* orthorhombic Pt8TiV3 (Amm2), (010) face: r2SCAN surface energy γ 2.2 J/m2
* rhombohedral InN2Zr2 (R3m): r2SCAN D_calc 7.02 g/cm^3, energy above the lowest-energy combination of other phases 149 meV/atom, atomization energy per atom 6.08 eV/atom, DOS at EF 0.41 per eV per atom